Computed values

Compound  Symmetry  Functional  Result
beta-Bi5O7I  -  r2SCAN+rVV10  band gap pressure coefficient -19.9 meV/GPa; computed hydrostatic deformation potential of the gap (dE_g/dlnV) 0.85 eV; K 42.4 GPa
TiTaMn2  Fm-3m  DFT (r2SCAN)  stiffness coefficient c11 382 GPa; stiffness coefficient c12 114 GPa; stiffness coefficient c44 62.2 GPa
EuCr2As2  I4/mmm  DFT (r2SCAN)  reflectivity at 450 nm 36 %; reflectivity at 550 nm 35 %; reflectivity at 633 nm 36 %; reflectivity at 650 nm 38 %
Ag6PdF12  R-3  DFT (r2SCAN)  bulk modulus B 66 GPa
CaPt4Zn4  P4_2/nmc  DFT (r2SCAN)  average QTAIM charge of Ca 1.50 e; average QTAIM charge of Pt -0.82 e; average QTAIM charge of Zn 0.44 e
LaCuIn  P-62m  DFT (r2SCAN)  La 5d PDOS at E_F (states/eV/La atom) 0.86; La 4f PDOS at E_F (states/eV/La atom) 0.066; Cu 3d PDOS at E_F (states/eV/Cu atom) 0.069; In 5s PDOS at E_F (states/eV/In atom) 0.022; In 5p PDOS at E_F (states/eV/In atom) 0.40
Bi2MoO6  I-42m  r2SCAN + spin-orbit coupling  valence-band spin splitting 3 meV; conduction-band spin splitting 320 meV
GaCr(BO3)2  R-3  r2SCAN+U  conduction-band effective mass 6.60 m_e
RaRh4O8  R-3m  DFT (r2SCAN)  atomic volume 15.8 Å³ per atom
Ca2MgNi4As3  P-4m2  DFT (r2SCAN)  rigidity modulus 42.8 GPa; E-modulus 113 GPa; Poisson ratio 0.32; ρ 5.76 g cm⁻³; K 102 GPa; A^U 0.34
BaMg4Al  Pmma  DFT (r2SCAN)  density of states at the Fermi energy 0.37 per eV per atom
Sc3RhIn2AlGe2  Amm2  DFT (r2SCAN)  bulk modulus B 102 GPa
NbCrPd14  P4/mmm  DFT (r2SCAN)  electric field gradient (EFG) V_zz at niobium nuclei -2.21 ×10²¹ V/m²; η of the EFG at Nb 0.00; Nb quadrupolar coupling constant C_Q (absolute value) 17.1 MHz; highest nuclear quadrupole resonance frequency of niobium 2.84 MHz; electric field gradient (EFG) V_zz at chromium nuclei 1.97 ×10²¹ V/m²; η of the EFG at Cr 0.00
Rb2LiAlAs2  Ibam  r2SCAN+rVV10  electron DOS effective mass 0.20 m_e; CB effective density of states at 300 K 2.2e+18 cm^-3; CB1–CB2 separation 0.29 eV; m_h 1.9 m_e; density of states effective mass of holes 3.8 m_e; 300 K effective density of valence-band states N_V 1.9e+20 cm^-3
Y3InO  P6_3/mmc  DFT (r2SCAN)  number of electrons per f.u. not assigned to any atom 0.06
Sc3Fe7Co2  R-3m  DFT (r2SCAN)  magnetic moment 1.47 μ_B/atom
CeReH9  P6_3/mmc  DFT (r2SCAN)  ρλ product along the least favorable axis 182 ×10⁻¹⁶ Ω m²; transport spin polarization P_t -27 %
BaCaTaN3  Cmcm  DFT (r2SCAN)  m_e* along c 0.39 m_e; m_e*[100] 0.54 m_e; electron m* (∥ b) 0.85 m_e
BaAgTeF  P4/nmm  r2SCAN+rVV10  average QTAIM charge of Ag 0.12 e; average QTAIM charge of Ba 1.57 e; average QTAIM charge of Te -0.83 e; average QTAIM charge of F -0.86 e
Ba3Cu2Zn  P4/mmm  DFT (r2SCAN)  stiffness coefficient c11 43.3 GPa; stiffness coefficient c12 15.6 GPa; stiffness coefficient c13 15.6 GPa; stiffness coefficient c33 43.0 GPa; stiffness coefficient c44 11.4 GPa; stiffness coefficient c66 13.6 GPa
Mg4Ir  I4/m  DFT (r2SCAN)  Ir 5d PDOS at E_F (states/eV/Ir atom) 0.52
Cs3ZnCl5  I4/mcm  r2SCAN+rVV10  average QTAIM charge of Cs 0.87 e; average QTAIM charge of Zn 1.15 e; average QTAIM charge of Cl -0.75 e
CsCaZnF6  C2/m  hybrid DFT (HSE06)  computed minimum direct band gap 0.69 eV
LaTa3O9  Pnma  DFT (r2SCAN)  average QTAIM charge of La 2.26 e; average QTAIM charge of Ta 3.05 e; average QTAIM charge of O -1.27 e